DFT results

At the HSE06+D3(BJ) level, InGeS3 [C2/m] (-3% biaxial strain parallel to (001), zero out-of-plane strain) shows a computed E_gap of 1.77 eV.
According to SevenNet-l3i5 (machine-learned potential), V4CoAg [P4/mmm] (remark: doubtful: the cell is unstable against strain in DFT) has a single-crystal elastic constant C11 of 229.9 GPa, a single-crystal elastic constant C12 of 64.67 GPa, a single-crystal elastic constant C13 of 150.3 GPa, a single-crystal elastic constant C33 of 210.4 GPa and a single-crystal elastic constant C44 of 49.30 GPa.
According to PBEsol+D3(BJ), Hg5SeTe4 [Imm2] has a computed E_gap of 0.00 eV.
At the r2SCAN meta-GGA level, V2CrMo2 [I4mm] shows a V/N of 13.7 A^3/atom.
At the HSE06 hybrid DFT level, Heusler MnFe2Ge (remark: doubtful) shows a V/N of 13.7 A^3/atom.
At the rVV10 level, CoFCl [P2_1/m] shows a formation energy from the elements of -1.28 eV per atom.
According to RS-DDH, ilmenite-type zinc metagermanate [R-3] has a computed E_gap of 5.13 eV.
At the HSE06 hybrid DFT level, K2MgSiS4 [I-42m] shows a computed E_gap of 4.73 eV.